First-principles data

DFT (LDA) run on CaMgIn (P4/nmm), (100) surface, 17.8 Å film finished: workfunction = 3.45 eV
BLYP run on MgPdGa, slab model of the (10-10) surface, ca. 8 Å thick, in the ordered crystal's own setting finished: workfunction = 3.84 eV
mBEEF run on MgGa2 (P63/mmc, hexagonal), (0001) face, slab thickness = 3.4 Å (remark: doubtful) finished: workfunction = 4.31 eV
DFT-r2SCAN run on Mg6Pt2Ag (P-3m1), (10-11) surface, 14.4 Å film finished: workfunction = 3.72 eV